Computed values

According to r2SCAN, a C_i center in monoclinic hafnium(IV) oxide (charge +2, C1 symmetry, local vibrational mode: the 3rd highest of 3, mostly of atoms other than the defect's C) (remark: may lie within the host's longitudinal optical band) has a fractional contribution to the kinetic energy of the mode from one oxygen atom located 1.31 Å from the defect carbon of 0.45, a fractional contribution to the kinetic energy of the mode from one oxygen atom located 1.33 Å from the defect carbon of 0.40 and a KE(defect C)/KE(mode) of 0.10.

According to r2SCAN, B on Si's site next to interstitial Cu in alpha-quartz SiO2 (P3221) (charge 0, C1 symmetry, local vibrational mode: the 4th highest of 4, in a phonon gap) (remark: may lie within the host's longitudinal optical band) has a KE(defect B)/KE(mode) of 0.62, a modal KE fraction (nearby Si, maximum of 3 values) of 0.07, a fractional contribution to the kinetic energy of the mode from one oxygen atom located 1.43 Å from the defect boron of 0.04, a fractional contribution of a nearby silicon atom to the kinetic energy of the mode (2nd highest of 3 such contributions) of 0.04, a fractional contribution to the kinetic energy of the mode from one oxygen atom located 1.54 Å from the defect boron of 0.04 and a squared amplitude of the normalized mass-weighted eigenvector on a nearby Si atom (3rd largest value among 3 such atoms) of 0.03.

According to r2SCAN, the Al_Ga–H_i complex in gallium mononitride (GaN) (charge -1, Cs symmetry, local vibrational mode: the 6th highest of 6, in a phonon gap) has a KE(defect Al)/KE(mode) of 0.51, a fraction of the mode's kinetic energy on a Ga atom 1.83 Å from the defect's H atom of 0.05, a fraction of the mode's kinetic energy on a Ga atom 1.84 Å from the defect's H atom of 0.05, a fractional contribution to the kinetic energy of the mode from one nitrogen atom located 1.93 Å from the defect aluminum of 0.03, a fractional contribution to the kinetic energy of the mode from one nitrogen atom located 1.98 Å from the defect aluminum of 0.03 and an angle between the c axis and the displacement of the defect Al atom of 53 deg.

According to r2SCAN, a C_i center in elemental silicon (Si) (charge +1, C2v symmetry, local vibrational mode: the 2nd highest of 2) has a KE(defect C)/KE(mode) of 0.81, a higher of the kinetic energy distribution (KED) fractions for the 2 silicon atoms 1.85 Å from the defect's carbon of 0.09, a fraction of the mode's kinetic energy on a Si atom 1.85 Å from the defect's C atom (smaller fraction of 2 such atoms) of 0.09 and a displacement angle θ relative to ⟨110⟩ (defect C) of 4 deg.

At the r2SCAN level, the C_Si–H_i complex in beta-trisilicon tetranitride (charge +1, C1 symmetry, local vibrational mode: the 4th highest of 5, shared by the defect's C and H) shows a KE(defect C)/KE(mode) of 0.37, a KE(defect H)/KE(mode) of 0.24, a fractional contribution to the kinetic energy of the mode from one nitrogen atom located 1.00 Å from the defect hydrogen of 0.10, a fractional contribution to the kinetic energy of the mode from one nitrogen atom located 1.40 Å from the defect carbon of 0.07, a fractional contribution to the kinetic energy of the mode from one nitrogen atom located 1.37 Å from the defect carbon of 0.05 and a fractional contribution to the kinetic energy of the mode from one nitrogen atom located 1.41 Å from the defect carbon of 0.04.

According to r2SCAN, Sc on Si's site next to interstitial C in 4H-SiC (P63mc) (4H polytype, charge -2, Cs symmetry, local vibrational mode: the 3rd highest of 3, in a phonon gap) has a fraction of the mode's kinetic energy on a Si atom 1.86 Å from the defect's C atom of 0.19, a KE(defect C)/KE(mode) of 0.17, a squared amplitude of the mode's normalized mass-weighted eigenvector on one C atom 1.38 Å from the defect's C of 0.15, a fraction of the mode's kinetic energy on a Sc atom 2.10 Å from the defect's C atom of 0.08 and a squared amplitude of the normalized mass-weighted eigenvector on a C atom close to the defect of 0.06.